Calculated properties

Compound, Space group, Case, Functional, Remark, Result
kotoite-type cadmium orthoborate, -, holes, r2SCAN with spin–orbit coupling, -, Seebeck coefficient at 900 K and a carrier concentration of 1e+18 cm⁻³ 733 uV/K; Seebeck coefficient at 900 K and a carrier concentration of 1e+19 cm⁻³ 535 uV/K; Seebeck coefficient at 900 K and a carrier concentration of 1e+20 cm⁻³ 339 uV/K; Seebeck coefficient at 900 K and a carrier concentration of 1e+21 cm⁻³ 164 uV/K
SnSrS₃, Pnma, at 600 K, DFT (r2SCAN), -, a-axis κ_ph within one 100 nm crystallite 0.80 W/m·K; b-axis lattice thermal conductivity of a single 100 nm grain 1.6 W/m·K; intragrain lattice thermal conductivity along c for a grain size of 100 nm 0.84 W/m·K
AgTaTeO6, P-31c, at 300 K, DFT (r2SCAN), -, κ-weighted median phonon group velocity for transport along the most conductive direction 1.9 km s⁻¹; median lifetime of phonons carrying heat along the best-conducting direction 4.1 ps
Cs4Pa3O10, I4/mmm, at 300 K, DFT (r2SCAN), -, κ-weighted median phonon group velocity for transport along the most conductive direction 1.9 km s⁻¹; median lifetime of phonons carrying heat along the best-conducting direction 6.7 ps
KLaP4O12, P21, -, DFT (r2SCAN), -, electronic dielectric constant 2.56; ionic dielectric constant 4.23; refractive index 1.60; refractive index anisotropy (Δn) 0.018; sub-bandgap reflectance 0.053; α_e 20.9 Å³ per formula unit
Ti2GaN, P63/mmc, -, DFT (r2SCAN), -, electron-phonon interaction constant λ_el-ph 0.30; percentage of the electron-phonon coupling constant λ from the three lowest branches 19 %; superconducting transition temperature 0.00 K; T_c^aniso 0.00 K; phonon-enhanced Sommerfeld coefficient 5.0 mJ/(K² mol of formula units); N(E_F) for both spins 0.41 per eV per atom
RuVAs, F4̄3m, free carriers (electrons), r2SCAN with spin–orbit coupling, "The undoped crystal's own electrons and holes change the coefficient by 10 μV/K or more up to 10¹⁹ per cm³ at 600 K and up to 10²⁰ at 900 K, and the second set's often at heavier doping and lower temperature too. Those values hang on the gap, and on giving electrons and holes the same relaxation time. r2SCAN usually makes a gap too narrow. HSE06 gives these bands a gap of 1.08 eV", maximum power factor per unit relaxation time (PF/τ) for Seebeck magnitudes ≥ 100 μV/K at 300 K 8.7 ×10¹⁰ W/(m K² s)
Re₃Ba₅O₁₅Br, P6₃cm, -, DFT (r2SCAN), signs depend on the cell's orientation, d15 coefficient -10.4 pC/N; d31 coefficient 2.8 pC/N; d33 coefficient -7.8 pC/N